First-principles data

Task: estimate the r2SCAN+rVV10 result for the reaction Si-O + H2 → Si-H + H-O of one molecule with one Si-O bond in organosilicate glass (SiCOH) with one methyl group to each Si (modelled as Si22C22O33H66) (at one 1.63 Å bond picked as typical, with the attacked Si bonded to 3 O and 1 C, and the leaving O to 2 Si at an angle of 148° to the bond, before the molecule comes) (remark: the glass is a bond-switching model).
Answer: q_Bader(attacked Si) 3.15 e and Bader charge of the leaving oxygen -1.65 e

Q: What does r2SCAN+rVV10 give for the reaction Si-O + H2O → Si-OH + H-O of one molecule with one Si-O bond in amorphous HfSiO4 (at one 1.61 Å bond picked as typical, with the attacked Si bonded to 4 O, and the leaving O to 1 Si and 2 Hf at angles of 96° and 159° to the bond, before the molecule comes) (remark: a learned potential made the glass)?
A: The q_Bader(attacked Si) is 3.23 e and the Bader charge of the leaving oxygen is -1.50 e.

Task: estimate the r2SCAN+rVV10 result for the reaction Si-O + HF → Si-F + H-O of one molecule with one Si-O bond in MgSiO3 in the amorphous state (at one 1.61 Å bond picked as typical, with the attacked Si bonded to 4 O, and the leaving O to 2 Si and 1 Mg at angles of 126° and 130° to the bond, at the transition state) (remark: a learned potential made the glass; other bonds change too; the attacked bond doesn't fully break; a higher saddle may lie on the way).
Answer: q_Bader(attacked Si) 3.23 e, Bader charge of the leaving oxygen -1.47 e, Bader charge of the fluorine from the molecule -0.87 e and Bader charge on the transferred H atom 0.64 e

Task: estimate the r2SCAN+rVV10 result for the reaction Si-O + HF → Si-F + H-O of one molecule with one Si-O bond in densified a-SiO2 (at one 1.65 Å bond picked for a low transition state, with the attacked Si bonded to 4 O, and the leaving O to 2 Si at an angle of 124° to the bond, at the transition state) (remark: the glass is a bond-switching model).
Answer: q_Bader(attacked Si) 3.26 e, Bader charge of the leaving oxygen -1.58 e, Bader charge of the fluorine from the molecule -0.79 e and Bader charge on the transferred H atom 0.71 e

Q: What does r2SCAN+rVV10 give for the reaction Si-O + H2O → Si-OH + H-O of one molecule with one Si-O bond in a-SiOCN containing 11 at.% H (Si40O40N18C10H14 cell) (at one 1.68 Å bond picked for a low transition state, with the attacked Si bonded to 2 O and 2 C, and the leaving O to 2 Si at an angle of 133° to the bond, in the product) (remark: the glass is a bond-switching model; the attacked bond doesn't fully break)?
A: The q_Bader(attacked Si) is 3.01 e, the Bader charge of the leaving oxygen is -1.50 e, the Bader charge of the oxygen from the molecule is -1.47 e and the Bader charge on the transferred H atom is 0.65 e.

Q: What does r2SCAN+rVV10 give for the reaction Si-H + HF → Si-F + H2 of one molecule with one Si-H bond in a-SiN:H ([H] = 20 at.%, cell composition Si44N62H26) (at one 1.49 Å bond picked for a low product, with the attacked Si bonded to 1 H and 3 N, and the leaving H to 1 Si, at the transition state) (remark: the glass is a bond-switching model)?
A: The q_Bader(attacked Si) is 3.03 e, the Bader charge of the leaving hydrogen is -0.55 e, the Bader charge of the fluorine from the molecule is -0.76 e and the Bader charge on the transferred H atom is 0.51 e.

Q: What does r2SCAN+rVV10 give for the reaction Si-CH3 + H2 → Si-H + CH4 of one molecule with one Si-CH3 bond in amorphous SiC:H dielectric whose H atomic fraction is 42% (represented by Si40C44H60) (at one 1.89 Å bond picked for a low transition state, with the attacked Si bonded to 3 C and 1 Si, and the leaving C to 3 H and 1 Si at angles of 107°, 107° and 119° to the bond, at the transition state) (remark: the glass is a bond-switching model; other bonds change too)?
A: The q_Bader(attacked Si) is 1.99 e, the Bader charge of the leaving carbon is -0.43 e, the net Bader charge on the reacting molecule's attacking H is -0.50 e and the Bader charge on the transferred H atom is 0.09 e.

Q: What does r2SCAN+rVV10 give for the reaction Si-O + HF → Si-F + H-O of one molecule with one Si-O bond in Si2N2O in the amorphous state (at one 1.62 Å bond picked for a low transition state, with the attacked Si bonded to 2 O and 2 N, and the leaving O to 2 Si at an angle of 94° to the bond, before the molecule comes) (remark: a learned potential made the glass)?
A: The q_Bader(attacked Si) is 3.16 e and the Bader charge of the leaving oxygen is -1.60 e.

Task: estimate the r2SCAN+rVV10 result for the reaction Si-O + NH3 → Si-NH2 + H-O of one molecule with one Si-O bond in organosilicate glass (SiCOH) with two methyl groups to three Si (modelled as Si27C18O45H54) (at one 1.63 Å bond picked for a low product, with the attacked Si bonded to 3 O and 1 C, and the leaving O to 2 Si at an angle of 138° to the bond, before the molecule comes) (remark: the glass is a bond-switching model).
Answer: q_Bader(attacked Si) 3.15 e and Bader charge of the leaving oxygen -1.64 e

Task: estimate the r2SCAN+rVV10 result for the reaction Si-CH3 + CH3OH → Si-OCH3 + CH4 of one molecule with one Si-CH3 bond in a-SiCN:H with 39 at.% H (modeled as Si36N22C28H54) (at one 1.87 Å bond picked as typical, with the attacked Si bonded to 1 H and 3 C, and the leaving C to 3 H and 1 Si at angles of 105°, 113° and 114° to the bond, with the molecule beside it, before it reacts) (remark: the glass is a bond-switching model).
Answer: q_Bader(attacked Si) 2.74 e, Bader charge of the leaving carbon -0.69 e, Bader charge of the oxygen from the molecule -1.21 e and Bader charge on the transferred H atom 0.63 e

Q: What does r2SCAN+rVV10 give for the reaction Si-C + H2 → Si-H + H-C of one molecule with one Si-C bond in a-SiBCN containing 8 at.% H (Si28B24N54C8H10 cell) (at one 1.9 Å bond picked as typical, with the attacked Si bonded to 3 N and 1 C, and the leaving C to 2 B and 2 Si at angles of 99°, 107° and 119° to the bond, in the product) (remark: the glass is a bond-switching model)?
A: The q_Bader(attacked Si) is 3.00 e, the Bader charge of the leaving carbon is -2.07 e, the net Bader charge on the reacting molecule's attacking H is -0.68 e and the Bader charge on the transferred H atom is 0.06 e.

Q: What does r2SCAN+rVV10 give for the reaction Si-O + NH3 → Si-NH2 + H-O of one molecule with one Si-O bond in amorphous Si-O-C network in which 9% of the atoms are C and none are H (model stoichiometry Si42C10O64) (at one 1.66 Å bond picked as typical, with the attacked Si bonded to 3 O and 1 C, and the leaving O to 2 Si at an angle of 129° to the bond, with the molecule beside it, before it reacts) (remark: the glass is a bond-switching model; other bonds change too)?
A: The q_Bader(attacked Si) is 3.15 e, the Bader charge of the leaving oxygen is -1.63 e, the Bader charge of the nitrogen from the molecule is -1.28 e and the Bader charge on the transferred H atom is 0.44 e.

Task: estimate the r2SCAN+rVV10 result for the reaction Si-H + H2O → Si-OH + H2 of one molecule with one Si-H bond in a-SiCN:H with 21 at.% H (modeled as Si46N32C26H28) (at one 1.49 Å bond picked for a low transition state and for a low product, with the attacked Si bonded to 1 H and 3 N, and the leaving H to 1 Si, before the molecule comes) (remark: the glass is a bond-switching model).
Answer: q_Bader(attacked Si) 2.97 e and Bader charge of the leaving hydrogen -0.67 e

Q: What does r2SCAN+rVV10 give for the reaction Si-O + H2 → Si-H + H-O of one molecule with one Si-O bond in phosphosilicate glass with one P to eight Si (modelled as Si32P4O74) (at one 1.63 Å bond picked for a low product, with the attacked Si bonded to 4 O, and the leaving O to 2 Si at an angle of 156° to the bond, at the transition state) (remark: the glass is a bond-switching model)?
A: The q_Bader(attacked Si) is 3.21 e, the Bader charge of the leaving oxygen is -1.52 e, the net Bader charge on the reacting molecule's attacking H is -0.54 e and the Bader charge on the transferred H atom is 0.48 e.

Task: estimate the r2SCAN+rVV10 result for the reaction Si-H + H2O → Si-OH + H2 of one molecule with one Si-H bond in silicon-rich hydrogenated amorphous silicon nitride (SiN:H) with 13% H (modelled as Si52N56H16) (at one 1.48 Å bond picked as typical, with the attacked Si bonded to 1 H, 2 N and 1 Si, and the leaving H to 1 Si, in the product) (remark: the glass is a bond-switching model).
Answer: q_Bader(attacked Si) 2.27 e and Bader charge of the oxygen from the molecule -1.46 e

Task: estimate the r2SCAN+rVV10 result for the reaction Si-CH3 + H2O → Si-OH + CH4 of one molecule with one Si-CH3 bond in methyl-terminated OSG (SiCOH) with Me/Si ≈ 0.33 (Si30C10O55H30 cell) (at one 1.83 Å bond picked for a low product, with the attacked Si bonded to 3 O and 1 C, and the leaving C to 3 H and 1 Si at angles of 109°, 112° and 113° to the bond, with the molecule beside it, before it reacts) (remark: the glass is a bond-switching model).
Answer: q_Bader(attacked Si) 3.14 e, Bader charge of the leaving carbon -0.71 e, Bader charge of the oxygen from the molecule -1.26 e and Bader charge on the transferred H atom 0.63 e

Task: estimate the r2SCAN+rVV10 result for the reaction Si-N + H2O → Si-OH + H-N of one molecule with one Si-N bond in Si4O5N2 in the amorphous state (at one 1.73 Å bond picked as typical, with the attacked Si bonded to 2 O and 2 N, and the leaving N to 3 Si at angles of 131° and 131° to the bond, at the transition state) (remark: a learned potential made the glass; the attacked bond doesn't fully break; a higher saddle may lie on the way).
Answer: q_Bader(attacked Si) 3.21 e, Bader charge of the leaving nitrogen -2.09 e, Bader charge of the oxygen from the molecule -1.39 e and Bader charge on the transferred H atom 0.50 e

Task: estimate the r2SCAN+rVV10 result for the reaction Si-H + H2O → Si-OH + H2 of one molecule with one Si-H bond in a-Si:H with 10 at.% H (H12Si108 model) (at one 1.49 Å bond picked as typical, with the attacked Si bonded to H at 1.49, H at 1.49, Si at 2.30 and Si at 2.30 Å, and the leaving H to 1 Si, at the transition state) (remark: a learned potential made the glass).
Answer: q_Bader(attacked Si) 1.69 e, Bader charge of the leaving hydrogen -0.56 e, Bader charge of the oxygen from the molecule -1.38 e and Bader charge on the transferred H atom 0.50 e

Task: estimate the r2SCAN+rVV10 result for the reaction Si-O + H2O → Si-OH + H-O of one molecule with one Si-O bond in CaMgSi2O6 in the amorphous state (at one 1.91 Å bond picked for a low product, with the attacked Si bonded to 5 O, and the leaving O to 2 Si and 1 Mg at angles of 93° and 138° to the bond, in the product) (remark: a learned potential made the glass; other bonds change too).
Answer: q_Bader(attacked Si) 3.25 e, Bader charge of the leaving oxygen -1.55 e, Bader charge of the oxygen from the molecule -1.46 e and Bader charge on the transferred H atom 0.66 e

Task: estimate the r2SCAN+rVV10 result for the reaction Si-F + H2O → Si-OH + HF of one molecule with one Si-F bond in fluorinated silica glass (SiOF) at 7 at.% F (simulated as Si36F8O68) (at one 1.58 Å bond picked for a low transition state, with the attacked Si bonded to 1 F and 3 O, and the leaving F to 1 Si, at the transition state) (remark: the glass is a bond-switching model).
Answer: q_Bader(attacked Si) 3.26 e, Bader charge of the leaving fluorine -0.81 e, Bader charge of the oxygen from the molecule -1.42 e and Bader charge on the transferred H atom 0.69 e

Task: estimate the r2SCAN+rVV10 result for the reaction Si-O + NH3 → Si-NH2 + H-O of one molecule with one Si-O bond in amorphous SiOₓ with x = 1.75 (modelled as Si40O70) (at one 1.63 Å bond picked for a low transition state, with the attacked Si bonded to 4 O, and the leaving O to 2 Si at an angle of 137° to the bond, with the molecule beside it, before it reacts) (remark: the glass is a bond-switching model).
Answer: q_Bader(attacked Si) 3.26 e, Bader charge of the leaving oxygen -1.62 e, Bader charge of the nitrogen from the molecule -1.39 e and Bader charge on the transferred H atom 0.49 e

Q: What does r2SCAN+rVV10 give for the reaction Si-O + H2 → Si-H + H-O of one molecule with one Si-O bond in non-crystalline SiO2 with 1 mol of OH per 6 mol of Si (simulation cell Si36O75H6) (at one 1.64 Å bond picked for a low transition state, with the attacked Si bonded to 4 O, and the leaving O to 2 Si at an angle of 120° to the bond, in the product) (remark: the glass is a bond-switching model)?
A: The q_Bader(attacked Si) is 3.13 e, the Bader charge of the leaving oxygen is -1.47 e, the net Bader charge on the reacting molecule's attacking H is -0.64 e and the Bader charge on the transferred H atom is 0.67 e.